formula & case & method & remark & log10 of the equilibrium fractional coverage by the intact molecule at 250 °C, ignoring reactions \\
\hline
amorphous HfO2 film surface with an areal OH density of 6.7/nm² & tris(methylcyclopentadienyl)yttrium adsorbed on a full inhibitor layer of aniline (bound by aniline + OH* → C6H6N* + H2O; 4.2 per nm²), less one molecule per cell,, 1.19 nm² cell, gas at 10 Pa & transition-state theory on HSE06-D3(BJ)//r²SCAN+rVV10 & not checked against measurements; one patch of a glass that a learned potential made; with estimated vibrations & -5.4 \\
TiN(100) (clean surface) & trimethylgallium adsorbed on a full inhibitor layer of butanethiol (bound by BuSH → C4H9S* + ½ H2; 5.6 per nm²), less one molecule per cell,, 1.78 nm² cell, gas at 10 Pa & transition-state theory on optB88-vdW//r²SCAN+rVV10 & not checked against measurements; the reference layer relaxed to a lower form; with estimated vibrations & -7.7 \\